Computed values

[r2SCAN] MoNb5Ti2 in I4/mmm, tetragonal: DOS within ~0.2 eV of EF = 1.464 states/eV per atom
[r2SCAN] PdPt4Ti5 in P4/mmm, tetragonal, (110)-oriented surface, 7.9-Å-thick slab: DOS within ~0.2 eV of EF = 1.127 states/eV per atom
[PBEsol] GaY3Zn2, slab model of the (110) surface, thickness ≈ 8 Å, Al substituted for the outermost Ga: DOS within ~0.2 eV of EF = 0.796 states/eV per atom
[HSE03] dinickel silicide in P4/nmm, tetragonal, (100)-oriented surface, 8.5-Å-thick slab: DOS within ~0.2 eV of EF = 0.207 states/eV per atom